Simulation summary

FeOF (Pnma) | r2SCAN+U | bulk modulus 104 GPa
VNb₈CrO₇ (#123) | DFT-r2SCAN | bulk modulus 228 GPa